Computed values

Compound, System, Method, Remark, Lattice contribution to thermal conductivity at 300 K including boundary scattering with L_b = 20 nm [W/m-K], Lattice contribution to thermal conductivity at 300 K including boundary scattering with L_b = 100 nm [W/m-K], Lattice contribution to thermal conductivity at 300 K including boundary scattering with L_b = 1000 nm [W/m-K]
zinc blende silicon carbide, "Cu substitutional on Si (CuSi), 1×10^20 uncharged defects per cm³, each with 3 unpaired electrons", PBEsol (partly with r2SCAN force constants) + T-matrix and Boltzmann transport, "the same calculation in r2SCAN missed its lab check; leaves out scattering by the defect's spin or reorientation; may not be converged in the phonon mesh; from a small supercell, whose images affect the defect strongly", 29.2, 62.9, 106